Calculated properties

HfSSe (space group #12), two-dimensional (2D) nanosheet, 3-layer; r²SCAN; computed band gap 0.79 eV
GeSe, two-dimensional (2D) nanosheet; PBEsol; computed width of the largest electronic gap close to E$_F$ 0.859 eV; computed electronic gap between occupied and empty levels 0.859 eV
In$_5$AlN$_6$ (space group #156), neutral In vacancy (V$_\text{In}$) (site 1 of 5), supercell size: 36 atoms; PBE; net μ$_{spin}$ per cell 2.999 μB; largest local magnetic moment (spin contribution) 0.492 μB
Cd$_3$S$_2$Se (space group #44), (010) facet, 12.6 Å thick; HSE06@PBE; ionization energy 6.38 eV
ZrSiS (space group #129), Ga substituting for Si (Ga$_\text{Si}$), 25% Ga-doped; r²SCAN; unit-cell parameter a 3.562 Å; length of lattice vector c 8.159 Å; mean dopant-site bond length (CN = 8) 2.691 Å; volume change per atom 0.929 %
PtIn2 (space group Fm-3m), Mg substituting for In, 25% Mg; PBE; density of states N(E) averaged over approximately E$_F$ ± 0.4 eV 0.391 states/eV per atom
Ni$_2$H (space group #166); LDA; density of states N(E) averaged over approximately E$_F$ ± 0.2 eV 1.191 states/eV per atom; average Fermi velocity 2.101 10⁵ m/s; near-E$_F$ spin polarization -36.65 %; largest local magnetic moment (spin contribution) 0.154 μB
γ-MoC (space group P-6m2); AM05 (remark: doubtful: it includes the strain energy of another functional's geometry); formation enthalpy -0.21 eV per atom [expt.: formation enthalpy -8.4 kJ/mol (simple hexagonal, 298 K)]
MgHg$_2$ZnS$_4$ (space group #156); PBE; computed band gap 0.75 eV
Sn$_3$GeO$_8$ (space group #65), neutral H interstitial (H$_\text{i}$), 24-atom cell, μ$_i$ = μ$_i$(pure element); PBE (remark: doubtful: it includes the strain energy of another functional's geometry); defect formation enthalpy ΔH$_f$ 0.83 eV
Sn3GeSe8 (space group P-3m1), sheet, 1 layer; HSEsol; computed E$_g$ (direct) 1.115 eV
NbSiC$_2$ (space group #186), neutral Nb vacancy (V$_\text{Nb}$), supercell size: 32 atoms; PBEsol; density of states N(E) averaged over approximately E$_F$ ± 0.4 eV 0.278 states/eV per atom
Hf$_3$GeO$_8$ (space group #215), neutral Hf vacancy (V$_\text{Hf}$), supercell size: 24 atoms; PBE; mean outward relaxation of the nearest neighbours around the defect 0.149 Å; maximum host-atom displacement Δr$_{max}$ 0.215 Å
B2 CsCl, (110) facet, 17.2 Å thick; r²SCAN (remark: doubtful: it includes the strain energy of another functional's geometry); surface energy per unit area 0.18 J m⁻²
Ti2CN (space group C2/m), (010) surface, 4.5 Å film; r²SCAN; density of states N(E) averaged over approximately E$_F$ ± 0.2 eV 0.362 states/eV per atom
ZrOs2 (space group P63/mmc), W substituting for Zr, 1 in 12; r²SCAN; unit-cell parameter a 5.185 Å; length of lattice vector c 8.560 Å; mean dopant-site bond length (CN = 16) 3.045 Å; volume change per atom -0.761 %